First-principles data

Q: What does HSE06 give for ZrAu4 (space group I4/m, #87) (ε_biax = -1% in the (001) plane)?
A: The volume is 17.9 Å³ per atom.